r²SCAN gives Mo5GeSi4 (P4/mmm) (remark: doubtful) a density of states within about 0.2 eV of the Fermi level of 1.022 states/eV per atom. AM05 predicts that Ni2Sc2Ge (Immm) (+2% biaxial strain in the (010) plane) has a density of states within about 0.2 eV of the Fermi level of 0.769 states/eV per atom. r²SCAN predicts that Cu2As (Fm-3m) has a density of states within about 0.2 eV of the Fermi level of 0.387 states/eV per atom, a mean Fermi velocity of 8.116 10⁵ m/s, a Drude plasma energy (mean over directions) of 6.778 eV and a resistivity times mean free path, ρλ (mean over directions) of 9.074 10⁻¹⁶ Ω m². PBEsol gives AgIrTi4 (P4/mmm) (at 4 GPa) a density of states within about 0.2 eV of the Fermi level of 0.521 states/eV per atom. r2SCAN+SOC predicts that FeZrBa2O6 (Fm-3m) has a density of states within about 0.2 eV of the Fermi level of 0.156 states/eV per atom, a largest spin moment on one atom of 3.525 μB and a largest orbital moment on one atom, in size of 0.009 μB. vdW-DF-cx gives GaAg2SrGe (I4mm) a density of states within about 0.2 eV of the Fermi level of 0.391 states/eV per atom. optB86b-vdW predicts that Al2W (Cmcm) has a density of states within about 0.2 eV of the Fermi level of 0.264 states/eV per atom. BLYP gives MnFe2Co3 (P4/mmm) (-2.4% biaxial strain in the (110) plane) a density of states within about 0.2 eV of the Fermi level of 0.586 states/eV per atom, a spin polarisation near the Fermi level of -8.67 % and a largest spin moment on one atom of 3.077 μB. optB88-vdW predicts that Cu4AuHf (F-43m) (+2% biaxial strain in the (001) plane, other dimensions held) has a density of states within about 0.2 eV of the Fermi level of 0.507 states/eV per atom. BEEF-vdW gives Sn3InMo2 (Fmm2) a density of states within about 0.2 eV of the Fermi level of 0.660 states/eV per atom. LDA gives ZrAgZn4 (F-43m) a density of states within about 0.2 eV of the Fermi level of 0.670 states/eV per atom. optB88-vdW gives SnZrScC (P-6m2) a density of states within about 0.2 eV of the Fermi level of 0.341 states/eV per atom. HSE06 predicts that WLuO4 (Cmmm) has a density of states within about 0.2 eV of the Fermi level of 0.364 states/eV per atom. PBEsol predicts that VNi (P21/m) has a density of states within about 0.2 eV of the Fermi level of 1.221 states/eV per atom and a mean Fermi velocity of 2.493 10⁵ m/s. TPSS gives SnScN (P-6m2) a density of states within about 0.2 eV of the Fermi level of 0.279 states/eV per atom. HSEsol predicts that ZrInSeS (R3m) has a density of states within about 0.2 eV of the Fermi level of 0.411 states/eV per atom and a mean Fermi velocity of 5.399 10⁵ m/s.